First-principles data

According to PBEsol, CaPtGe (space group I41md) has a phonon-limited electrical resistivity at 300 K in the lowest-resistivity direction of 80.44 micro-ohm cm, a maximum-to-minimum directional resistivity ratio of 1.15, a phonon contribution to the electrical resistivity at 77 K (Ziman formula) of 17.26 micro-ohm cm, a temperature coefficient of resistivity (TCR) due to electron-phonon scattering at 300 K of 0.35 % per K, a Drude relaxation time at 300 K of 6.1 fs and a PBEsol plasma energy of 3.08 eV.

According to PBEsol, In2TaSe2 (space group R3m, rhombohedral) has a phonon-limited electrical resistivity at 300 K in the lowest-resistivity direction of 30.12 micro-ohm cm, a maximum-to-minimum directional resistivity ratio of 3.29, a phonon contribution to the electrical resistivity at 77 K (Ziman formula) of 8.90 micro-ohm cm, a temperature coefficient of resistivity (TCR) due to electron-phonon scattering at 300 K of 0.34 % per K, a Drude relaxation time at 300 K of 5.9 fs and a PBEsol plasma energy of 4.61 eV.

According to PBEsol, Y2BeZn2Si (space group P3m1, trigonal) has a phonon-limited electrical resistivity at 300 K in the lowest-resistivity direction of 31.09 micro-ohm cm, a maximum-to-minimum directional resistivity ratio of 6.41, a phonon contribution to the electrical resistivity at 77 K (Ziman formula) of 6.29 micro-ohm cm, a temperature coefficient of resistivity (TCR) due to electron-phonon scattering at 300 K of 0.38 % per K, a Drude relaxation time at 300 K of 13.2 fs and a PBEsol plasma energy of 2.93 eV.

At the r2SCAN level, Nb2N3 (space group P-4m2, tetragonal) shows a phonon-limited electrical resistivity at 300 K in the lowest-resistivity direction of 51.43 micro-ohm cm, a maximum-to-minimum directional resistivity ratio of 3.74, an electrical resistivity due to phonon scattering at 77 K, calculated with Ziman's formula and the r2SCAN functional of 6.19 micro-ohm cm, a temperature coefficient of the phonon-limited resistivity at 300 K in r2SCAN of 0.42 % per K, a τ_Drude (300 K, r2SCAN) of 5.2 fs and a ħω_p (r²SCAN) of 3.71 eV.

According to PBEsol, TiVGaC (space group P-6m2, hexagonal) has a phonon-limited electrical resistivity at 300 K in the lowest-resistivity direction of 30.46 micro-ohm cm, a maximum-to-minimum directional resistivity ratio of 1.80, a phonon contribution to the electrical resistivity at 77 K (Ziman formula) of 3.76 micro-ohm cm, a temperature coefficient of resistivity (TCR) due to electron-phonon scattering at 300 K of 0.41 % per K, a Drude relaxation time at 300 K of 16.4 fs and a PBEsol plasma energy of 2.89 eV.

According to PBEsol, KIr2As2 (space group I4/mmm, tetragonal) has a phonon-limited electrical resistivity at 300 K in the lowest-resistivity direction of 23.82 micro-ohm cm, a maximum-to-minimum directional resistivity ratio of 4.23, a phonon contribution to the electrical resistivity at 77 K (Ziman formula) of 5.94 micro-ohm cm, a temperature coefficient of resistivity (TCR) due to electron-phonon scattering at 300 K of 0.35 % per K, a Drude relaxation time at 300 K of 13.1 fs and a PBEsol plasma energy of 3.42 eV.

At the PBEsol level, Ru2GaAl2 (space group I4/mmm, tetragonal) shows a phonon-limited electrical resistivity at 300 K in the lowest-resistivity direction of 8.03 micro-ohm cm, a maximum-to-minimum directional resistivity ratio of 5.02, a phonon contribution to the electrical resistivity at 77 K (Ziman formula) of 1.47 micro-ohm cm, a temperature coefficient of resistivity (TCR) due to electron-phonon scattering at 300 K of 0.379 % per K, a Drude relaxation time at 300 K of 25.7 fs and a PBEsol plasma energy of 4.17 eV.

At the PBEsol level, AuCu3-type ScIn3 (space group Pm-3m, cubic) shows a phonon-limited electrical resistivity at 300 K in the lowest-resistivity direction of 14.40 micro-ohm cm, a maximum-to-minimum directional resistivity ratio of 1.00 and a line resistivity at 8 nm linewidth and 300 K (square cross-section) of 29.4 micro-ohm cm.

At the r2SCAN level, Re3H (space group P6_322, hexagonal) shows a phonon-limited electrical resistivity at 300 K in the lowest-resistivity direction of 15.78 micro-ohm cm.

At the r2SCAN level, Rh6Sn5B2 (space group P-62m) shows a phonon-limited electrical resistivity at 300 K in the lowest-resistivity direction of 18.23 micro-ohm cm.

At the r2SCAN level, Pd5InSi (space group P4/mmm, tetragonal) shows a phonon-limited electrical resistivity at 300 K in the lowest-resistivity direction of 7.39 micro-ohm cm.

At the PBEsol level, LuCuZnAl (space group F-43m, cubic) shows a phonon-limited electrical resistivity at 300 K in the lowest-resistivity direction of 9.86 micro-ohm cm, a maximum-to-minimum directional resistivity ratio of 1.00, a phonon contribution to the electrical resistivity at 77 K (Ziman formula) of 1.82 micro-ohm cm, a temperature coefficient of resistivity (TCR) due to electron-phonon scattering at 300 K of 0.35 % per K, a Drude relaxation time at 300 K of 13.0 fs and a PBEsol plasma energy of 6.17 eV.

According to PBEsol, SrZnGe (space group P6_3/mmc, hexagonal) has a phonon-limited electrical resistivity at 300 K in the lowest-resistivity direction of 71.21 micro-ohm cm, a maximum-to-minimum directional resistivity ratio of 3.89, a phonon contribution to the electrical resistivity at 77 K (Ziman formula) of 18.17 micro-ohm cm, a temperature coefficient of resistivity (TCR) due to electron-phonon scattering at 300 K of 0.35 % per K, a Drude relaxation time at 300 K of 17.2 fs and a PBEsol plasma energy of 1.74 eV.

According to r2SCAN, LiPdH2 (space group R-3m, rhombohedral) has a phonon-limited electrical resistivity at 300 K in the lowest-resistivity direction of 2.20 micro-ohm cm, a maximum-to-minimum directional resistivity ratio of 19.67, an electrical resistivity due to phonon scattering at 77 K, calculated with Ziman's formula and the r2SCAN functional of 0.46 micro-ohm cm, a temperature coefficient of the phonon-limited resistivity at 300 K in r2SCAN of 0.423 % per K, a τ_Drude (300 K, r2SCAN) of 65.5 fs and a ħω_p (r²SCAN) of 4.81 eV.

At the PBEsol level, YThS2 (space group R-3m, rhombohedral) shows a phonon-limited electrical resistivity at 300 K in the lowest-resistivity direction of 11.89 micro-ohm cm, a maximum-to-minimum directional resistivity ratio of 1.03 and a line resistivity at 8 nm linewidth and 300 K (square cross-section) of 24.1 micro-ohm cm.

According to PBEsol, RaRu2B2 (space group I4/mmm) has a phonon-limited electrical resistivity at 300 K in the lowest-resistivity direction of 91.42 micro-ohm cm, a maximum-to-minimum directional resistivity ratio of 9.44, a phonon contribution to the electrical resistivity at 77 K (Ziman formula) of 24.46 micro-ohm cm, a temperature coefficient of resistivity (TCR) due to electron-phonon scattering at 300 K of 0.37 % per K, a Drude relaxation time at 300 K of 7.6 fs and a PBEsol plasma energy of 2.22 eV.